First-principles data

At the HSE06 level, Si substituting for Al paired with Zr substituting for Al in corundum (Al2O3) shows a metastable transition level above valence band (+2/+1) of 5.56 eV, a metastable transition level below conduction band (+2/+1) of 2.54 eV, a metastable transition level above valence band (+1/0) of 5.24 eV, a metastable transition level below conduction band (+1/0) of 2.86 eV, a metastable transition level above valence band (0/-1) of 7.40 eV and a metastable transition level below conduction band (0/-1) of 0.71 eV. According to r2SCAN, S substituting for O paired with an O vacancy defect in monoclinic HfO2 (P2_1/c) (remark: S_O–v_O(+6) is lower with its parts further apart; S_O–v_O(+6) has rearranged away from the named sites; S_O–v_O(+6) may not be converged; the host may rearrange around S_O–v_O(+6); a level of S_O–v_O may be missing) has a metastable transition level above valence band (+6/+5) of 0.34 eV.